Simulation summary

Crystal  Symmetry  experiment  Theory  Result
guanajuatite (Bi2Se3)  -  Bi2Se3 (R-3m): density = 7.51 g/cm³ (298 K), cohesive energy = 2.62 eV per atom (heats of formation)  r²SCAN  theoretical density 7.31 g/cm3; formation energy with respect to competing phases 14 meV per atom; cohesive energy (E_coh) 2.85 eV/atom
Si3SbAs3  C2/m, #12  -  r2SCAN+D4  modulus of rigidity 20 GPa; E-modulus 48 GPa